compound & space group & case & expt. & functional & remark & E$_{surf}$ [J/m^2] \\
\hline
Re2Cr & P-3m1 & (0001) surface, 6.6 Å film & - & MACE-MPA-0 (machine-learned potential) & - & 2.21 \\
Ta$_2$WMo$_2$(100) surface & C2/m, monoclinic & d$_{slab}$ = 19.4 Å & - & EAM (force field) & - & 2.38 \\
Co$_2$NiCu$_2$(001) surface & Immm, orthorhombic & d$_{slab}$ = 18.6 Å & - & MACE-MPA-0 (machine-learned potential) & - & 2.79 \\
Li$_2$CuO$_2$ (lithium cuprate) & Immm, orthorhombic & (010) slab, d$_{slab}$ = 7.4 Å & - & WC & doubtful: it includes the strain energy of another functional's geometry & 0.54 \\
TaWSi$_4$(010) surface & Cmmm, orthorhombic & d$_{slab}$ = 11.9 Å & - & SevenNet-0 (machine-learned potential) & - & 1.19 \\
LaAgOS & P4/nmm & (100) surface, 4.1 Å film & - & PBEsol & doubtful: it includes the strain energy of another functional's geometry & 0.88 \\
CoAuCuIn(110) surface & F-43m, cubic & d$_{slab}$ = 6.4 Å & - & PW91 & doubtful: it includes the strain energy of another functional's geometry & 0.85 \\
CdO (cadmium oxide) & Fm-3m, cubic & (001) slab, d$_{slab}$ = 11.8 Å & CdO (Fm-3m): mean surface energy 0.5 J/m² (rough surface enthalpy from heat of dissolution of powder, heat of solution calorimetry) & LDA & doubtful: it includes the strain energy of another functional's geometry & 0.86 \\